Calculated properties

We ran HSE on interstitial O next to interstitial O in HfZrO4 [Pc] (an ordered alloy) (remark: the host may rearrange around O_i–O_i(+4); O_i–O_i(+4) may not be converged; shallow levels aren't counted) and found that its highest stable charge is 4 e.
When an oxygen self-interstitial in ferroelectric orthorhombic hafnium(IV) oxide is calculated with HSE (remark: the host may rearrange around O_i(+2); shallow levels aren't counted), the highest stable charge is 2 e.
When S on O's site next to interstitial K in alpha-quartz SiO2 [P3221] is calculated with HSE (remark: S_O–K_i(+2) is lower with its parts further apart; shallow levels aren't counted), the highest stable charge is 2 e.
We ran HSE on a defect pair of silicon-site aluminum and silicon-site aluminum in 3C-carborundum (remark: shallow levels aren't counted) and found that its highest stable charge is 0 e and its lowest stable charge is -2 e.